DFT results

Task: estimate the r²SCAN+rVV10 result for GePb3C3Sn in Pmm2, orthorhombic.
Answer: atomic volume 20.7 A^3/atom

Q: What does HISS give for Pb4S2SeTe in I-4m2 (at 0.5 GPa)?
A: The calculated direct band gap is 0.554 eV.

Q: What does LDA give for MoGe in P213?
A: The formation energy from the elements is -0.19 eV per atom.

Task: estimate the r2SCAN result for wurtzite AlP.
Answer: minimum optical phonon frequency ω_min at the Γ point (imaginary modes negative) 112.0 cm^-1, lattice thermal conductivity at 300 K, averaged over x, y and z 99.13 W/(m K), lattice thermal conductivity κ⊥ (normal to c) at 300 K 101.8 W/(m K), lattice thermal conductivity κL along c at 300 K 93.87 W/(m K) and direction-averaged lattice contribution to the thermal conductivity at 300 K with every element isotopically pure 99.13 W/(m K)
In experiments on AlP (F-43m), the thermal conductivity is 0.9 W/(cm K) (300 K). In experiments on AlP (cubic, F-43m), the thermal conductivity is 92 W/(m K). In experiments on AlP (zincblende, F-43m), the thermal conductivity is 0.9 W/(cm K).

Q: What does LDA give for MgV2S6 in C2/m?
A: The calculated bandgap energy is 0.64 eV.

Q: What does PET-OMAD-S (machine-learned potential) give for Zr2MoPt in Fm-3m, cubic?
A: The bulk modulus B0 is 169 GPa.

Q: What does TM give for MgAg2SiSe4 in I-42m, tetragonal (ε_[001] = +3%, uniaxial)?
A: The atomic volume is 24.8 A^3/atom.

Task: estimate the HSE06 result for CoCN2 in P63/mmc, hexagonal (-3% equibiaxial strain in (0001)).
Answer: minimum optical phonon frequency ω_min at the Γ point (imaginary modes negative) 84.00 cm^-1

Q: What does MACE-MPA-0 (machine-learned potential) give for Zr2Ta3Ir in R-3m, rhombohedral?
A: The VRH shear modulus G is 61.72 GPa, the Hill-averaged Young's modulus is 163.8 GPa, the C11 is 232.3 GPa, the C12 is 100.5 GPa, the C13 is 126.2 GPa and the C33 is 261.2 GPa.

Q: What does SOGGA give for CaMgAgLa in F-43m?
A: The atomic volume is 27.1 A^3/atom.

Q: What does PBEsol+DMFT give for LaRu2Ge2 in I4/mmm, tetragonal?
A: The largest long-lived d-shell local moment in the paramagnetic state is 0.072 μ_B, the largest equal-time local magnetic moment of any d shell is 1.466 μ_B and the quasi-particle mass in units of the bare band mass is 1.097.

Task: estimate the PBEsol+SOC result for MnFe2Al3 in Cmmm, orthorhombic.
Answer: net magnetization 0.00 μ_B/atom